First-principles data

According to DFT-PBEsol, Mo3Al5 (space group Cmmm) has a K0 of 166 GPa.